Calculated properties

crystal, symmetry, functional, number of electrons in occupied 5p states per Cs atom, VBM-referenced center of mass of the occupied Cs 5p partial DOS [eV], number of electrons in occupied 2p states per F atom, VBM-referenced center of mass of the occupied F 2p partial DOS [eV]
Cs₄Mg₃F₁₀, Cmce, r2SCAN meta-GGA, 5.9, -4.65, 5.8, -1.12